First-principles data

Q: What does r²SCAN+U give for the V 2p3/2 core level of VO2 (P4/ncc)?
A: The VBM-referenced binding energy (BE) is 516.12 eV.

Q: What does DFT-HSE06 give for the Ag 3d5/2 level in Ag2ZnSiO4 (Pc, #7)?
A: The VBM-referenced binding energy (BE) is 364.01 eV.